Calculated properties

InGaZnO4 (amorphous, quench rate = 270 K/ps), O atom (bonded to 1 In and 2 Ga; 2.79 Å from the defect) at an O vacancy holding two H (charge +2; as one H on metal and a hydroxyl; the missing O was bonded to 2 Ga and 1 Zn; nearest metals Ga at 1.8 Å, Zn at 1.9 Å, Ga at 2.4 Å, In at 2.8 Å and Zn at 3.6 Å) / r2SCAN (remark: not checked against measurements; a learned potential made the glass; includes a lasting rearrangement of the glass; without the cell's charged background, about 0.2 eV higher per unit of positive charge; with the core hole its sign may differ) / initial-state O 1s binding-energy shift (relative to its element's mean in the defect-free film) -0.08 eV / initial-state O 1s binding-energy shift (relative to the same atom without the defect) -0.96 eV